- In2O3:Ge (Ia-3, [Ge] = 4.8×10²⁰ cm⁻³, 1.56% of In sites), ordered array of neutral impurities, 6 nearest-neighbor O, pure host's r2SCAN lattice, local symmetry -3, spin-orbit coupling neglected: LAK on r2SCAN geometries (remark: the same calculation in HSE06 missed its lab check; another form is close in energy, and other methods may prefer it) calculated dopant-induced band-gap change ΔEg between host-derived band edges -0.052 eV
- bare m-HfO2(-111) surface, N atom (in C4H12HfN2; bonded to 2 C and Hf) of the adsorbed product of the step Hf(NMe2)3* → Hf(NMe2)2* + NMe2* (earlier: Hf(NMe2)4 dissociates at its bond to NMe2), adsorbate coverage of 0.76 per nm²: r2SCAN on r2SCAN+rVV10 geometries (remark: the product may have lower forms) Bader effective charge of nitrogen in the ground state -1.33 e, Q_Bader of N (final state, incl. core-hole charge) -1.21 e, Bader electron gain ΔN of the adsorbate in response to core ionization (overestimates the transferred charge) 0.25
- amorphous 1:4:1 indium-gallium-zinc oxide, Zn atom (bonded to 4 O; 3.08 Å from the defect) at interstitial H (charge +1; as a hydroxyl; nearest metals Ga at 2.3 Å, In at 2.5 Å, In at 2.5 Å, Ga at 2.6 Å and Ga at 2.8 Å): r²SCAN (remark: such values missed their lab check; a learned potential made the glass) nuclear quadrupole coupling constant C_Q of ⁶⁷Zn 17.5 MHz, electric field gradient asymmetry parameter 0.67
- 0.25 ML O(hcp)/Ru(0001)-(2×2), surface Ru atom (bonded to 9 Ru, and to Cl of the adsorbate; 1.2 Å below the adsorbate-free surface's top heavy atom; one of 2 alike) beside intact adsorbed AlMeCl2, adsorbate coverage of 0.99 per nm²: RPBE ΔSCF on r2SCAN+rVV10 geometries (remark: its lab check passed, but had no case like this) Ru 3d5/2 binding energy (referenced to the Fermi level, calibrated to one measured line) 279.63 eV, Ru 3d5/2 binding energy shift relative to the substrate peak -0.36 eV
- exchange reaction GaH(CH3)2(g) + SiH4(g) → GaH2(CH3)(g) + SiH3CH3(g): CCSD(T)//ωB97X-D3(BJ) (remark: not checked against measurements; its basis overbinds saddles with such heavy atoms, so the barrier is probably too low) H(TS) − H(separated reactants) at 298 K on the singlet (S = 0) surface 112.4 kJ/mol
- N_O point defect close to the interface of amorphous HfO2 on amorphous In3GaZn2O8, at a depth of 6.4 Å in amorphous In3GaZn2O8 from interface 1, with 1 Ga, 2 In and 1 Zn nearest neighbors: HSE06 (remark: one site in one model; this method missed its lab check) isotropic 14N hyperfine parameter at the most spin-polarized atom in charge state +2 34.6 MHz
- wurtzite AlN, v_Al-Sc_Al pair, M_tot = 2 μ_B at q = +1, M_tot = 3 μ_B at q = 0, metastable state at q = 0: r²SCAN (remark: the spin is unsure; may be a broken-symmetry spin state; the pair isn't bound at some charges) generalised configuration coordinate offset ΔQ between the +1 and 0 charge states 0.95 amu^½ Å, max. atomic displacement, +1/0 0.10 Å
- alpha-GaN, H_i-Mn_Ga pair, charge 0, spin 5/2, about C3v symmetry, nucleus: N with 1 H at 1.01 Å and 3 Ga at 1.95 Å, 2.92 Å from the atom with the most spin: DD-PBE0 on HSE06 geometries isotropic part of the nitrogen-14 hyperfine tensor 2.27 MHz, axial part b of the ¹⁴N hyperfine interaction (A∥ = a_iso + 2b) 0.75 MHz, CQ(¹⁴N) 1.68 MHz, Voronoi atomic spin population ρ 0.047 electrons